Simulation summary

[DFT-r2SCAN] tetragonal CuMg2Rh5Si2 [P4/mbm]: hyperbolic bandwidth = 0.00 eV, average interband ε₂ between 800 and 2500 nm = 36
[r2SCAN+U] NiV2Te2O10 [P-1]: rigidity modulus = 56.3 GPa, E-modulus = 132 GPa, Poisson coefficient = 0.18, crystal density = 5.35 g/cm^3, bulk modulus −V(∂P/∂V) = 65.4 GPa, Ranganathan–Ostoja-Starzewski anisotropy index = 0.57
[r2SCAN+rVV10] C11H19NO6 [P21]: 2p orbital population per C atom (occupied states) = 2.7, mean energy of the filled carbon 2p states measured from the valence band edge = -4.48 eV, 1s orbital population per H atom (occupied states) = 0.7, mean energy of the filled hydrogen 1s states measured from the valence band edge = -4.79 eV, 2p orbital population per O atom (occupied states) = 4.4, mean energy of the filled oxygen 2p states measured from the valence band edge = -3.25 eV
[DFT-r2SCAN] trigonal BaF6NaSc [P-31c]: average electron effective mass = 7.40 m0
[r2SCAN+rVV10] cubic Br6Cs2NaPu [Fm-3m]: size of the spin moment per plutonium atom with spin-orbit interaction included = 4.61 Bohr magnetons
[r2SCAN+rVV10] KSbBr6 [P42/m]: electron effective mass for density of states calculations = 0.80 m0, N_c at 300 K = 1.8e+19 cm⁻³, gap to the next-higher conduction band = 0.23 eV, effective mass of holes = 3.6 m0, m_h* (DOS) = 4.2 m0, effective density of states in the valence band at 300 K = 2.2e+20 cm⁻³
[r2SCAN shifted to the HSE06 gap] rhombohedral OPSmZn [R-3m]: refractive index perpendicular to the c axis at 589 nm = 3.01, refractive index along the c axis at 589 nm = 2.99
[r2SCAN+U shifted to the HSE06 gap] NaCeSnCl6 [P-31c]: zero-frequency electronic refractive index = 1.75, optical dielectric constant = 3.07, refractive index at 589 nm = 1.78, birefringence Δn at long wavelengths = 0.019, birefringence (λ = 589 nm) = 0.019, Abbe number V_d = 36
[r2SCAN+rVV10] orthorhombic Ba4S3Se [Cmmm]: electron effective mass for density of states calculations = 1.0 m0, N_c at 300 K = 2.7e+19 cm⁻³, gap to the next-higher conduction band = 0.00 eV, effective mass of holes = 0.92 m0, m_h* (DOS) = 2.0 m0, effective density of states in the valence band at 300 K = 7.2e+19 cm⁻³
[r2SCAN+rVV10] trigonal Cl6CsHgLa [P-31c]: minimum Hg–Cl interatomic distance = 2.69 Å, minimum La–Cl interatomic distance = 2.80 Å, minimum Cs–Cl interatomic distance = 3.43 Å
[DFT-r2SCAN] orthorhombic C3GdNa3O9 [Ama2]: elastic stiffness constant C44 = 34.7 GPa, elastic stiffness constant C55 = 29.3 GPa, elastic stiffness constant C66 = 28.3 GPa
[DFT-r2SCAN] Ca3C3Se [P1]: bulk modulus −V(∂P/∂V) = 52.7 GPa
[DFT-r2SCAN] L21 GaMnNi2: 3d orbital population per Ni atom (occupied states) = 8.9, centroid of the occupied Ni 3d PDOS (E_F = 0) = -2.41 eV, 3d orbital population per Mn atom (occupied states) = 5.6, centroid of the occupied Mn 3d PDOS (E_F = 0) = -3.01 eV, 4s orbital population per Ga atom (occupied states) = 1.3, centroid of the occupied Ga 4s PDOS (E_F = 0) = -7.84 eV
[DFT-r2SCAN] hexagonal AlC2Mo2Sc [P63/mmc]: small-sphere absorption in water over the 400–700 nm range = 11 μm²/μm³, small-sphere absorption in water over the 700–1350 nm range = 5.9 μm²/μm³
[DFT-r2SCAN] Sc4Sb2AsTe [P2/m]: Fermi-level density of states g(E_F) in the presence of SOC = 0.29 per eV per atom
[DFT-r2SCAN] orthorhombic Ca3Cu5Ga6 [Pmmn]: minimum Cu–Ga interatomic distance = 2.49 Å, minimum Ca–Cu interatomic distance = 2.93 Å
[r2SCAN+rVV10] Cs3In2Cl9 [R-3c]: mean atoms-in-molecules (AIM) charge on Cs = 0.88 e, mean atoms-in-molecules (AIM) charge on In = 1.73 e, mean atoms-in-molecules (AIM) charge on Cl = -0.68 e
[DFT-r2SCAN] tetragonal InMgPd14 [P4/mmm]: reflectance (λ = 450 nm) = 61 %, reflectance (λ = 550 nm) = 66 %, reflectance (λ = 633 nm) = 69 %, reflectance (λ = 650 nm) = 69 %
[DFT-r2SCAN] monoclinic Ca2O7Ta2 [P21]: bulk modulus −V(∂P/∂V) = 118 GPa
[DFT-r2SCAN] tetragonal Ir5MoV4 [P4/mmm]: perceptual lightness L* = 83, CIELAB a* (+ red, − green) = 0.00, CIE b* = -2, CIELAB chroma C* = 2
[DFT-r2SCAN] hexagonal EuH9Re [P63/mmc]: on-site magnetic moment m_Eu = 6.76 Bohr magnetons
[DFT-r2SCAN] hexagonal Mg3Sr5 [P63/mcm]: minimum Sr–Mg interatomic distance = 3.63 Å, nearest-neighbour spacing d(Sr–Sr) = 3.66 Å
[DFT-r2SCAN] B2 PtZr: mean atoms-in-molecules (AIM) charge on Zr = 1.73 e, mean atoms-in-molecules (AIM) charge on Pt = -1.73 e
[r2SCAN+rVV10] TaNi2Te2Se [P21/m]: average interband ε₂ between 800 and 2500 nm = 11